First-principles data

Calculations on PdICl (space group No. 14) with r²SCAN+rVV10 yield a magnetization M of 0.00 μ_B/atom.
With r²SCAN+rVV10, we obtain for BeAlB (space group No. 216) a crystal density of 2.57 g/cm^3, an energy of cohesion of 4.73 eV atom⁻¹ and a total density of states (TDOS) at EF of 0.015 per eV per atom.
Calculations on Zr2AlO (space group No. 194) with r²SCAN yield a magnetization M of 0.00 μ_B/atom.
Calculations on cubic CsCaCl3 with r²SCAN+rVV10 yield a magnetization M of 0.00 μ_B/atom.
With r²SCAN, we obtain for NaFeAs (space group P4/nmm) an E_form of -0.41 eV atom⁻¹.
Calculations on V4Be2C5 (space group No. 164) with r²SCAN yield a magnetization M of 0.00 μ_B/atom.
Calculations on Mg2Sn(CN2)N2 (space group No. 119) with HSE yield a magnetization M of 0.00 μ_B/atom.
With r²SCAN+rVV10, we obtain for KScSeS (space group No. 166) a large-polaron mass m_pol (electrons) of 1.139 m0, an electron Fröhlich coupling constant α of 1.83, a binding energy of the large electron polaron of 70.4 meV, a dimensionless Fröhlich parameter α (holes) of 1.76, a binding energy of the large hole polaron of 66.3 meV and a total (electronic + ionic) dielectric constant used for polaron modeling of 13.1.
Calculations on Pr2O2Te (space group I4/mmm) with r²SCAN yield an E_form of -3.16 eV atom⁻¹.
Calculations on SrHgSeS (space group No. 8) (element: Sr) with PET-MAD, harmonic (on a structure that the potential relaxed and DFT didn't) yield a lowest zone-center optical phonon frequency (MLIP, imaginary shown as negative) of 56 cm⁻¹, a highest Γ-point phonon frequency without LO-TO splitting (machine-learning potential) of 354 cm⁻¹, a minimum phonon frequency over cell-doubling q-points with a machine-learned interatomic potential (negative values denote imaginary frequencies) of 17 cm⁻¹, a largest imaginary phonon frequency from a machine-learning potential (given as negative, 0 if none) of 0 cm⁻¹, a maximum phonon frequency (machine-learning potential) of 383 cm⁻¹ and an average vibrational frequency calculated with a machine-learned force field of 132 cm⁻¹.
With the Bethe-Salpeter equation (on r²SCAN's bands), we obtain for Lu3SbO6 (space group No. 146) (gap: G0W0) an Eb^BSE (lowest singlet exciton) of 0.399 eV, a splitting between the lowest singlet and the lowest bright exciton of 0.000 meV, a total oscillator strength density of the lowest-lying bright exciton of 0.73 per nm³, a polarization-maximized oscillator strength of the lowest bright excitonic transition of 2.2 per nm³ and an exciton singlet–triplet splitting of 356.7 meV.
With r²SCAN, for one domain at 0 K, we obtain for SrCa3Sb2O (space group No. 44) a magnitude of the longitudinal piezoelectric coefficient d33 along c of 25.6 pC/N.